DFT results

formula, symmetry, system, functional, remark, result
MnTe, P42/mnm, on the lattice of ZnTe, HSE06, -, magnetic moment per atom 2.5 μ_B/atom
Y2MnIr4As3, P-4m2, -, r2SCAN, not the ground state, magnetic moment per atom 0.4 μ_B/atom
SrNb2Se6, P-31m, -, SevenNet-l3i5+D3(BJ) (machine-learned potential), -, ΔEf -0.9 eV atom⁻¹
BaZrPbO5, C2/c, +1% biaxial strain in the (100) plane, HSE06, -, calculated bandgap 2.7 eV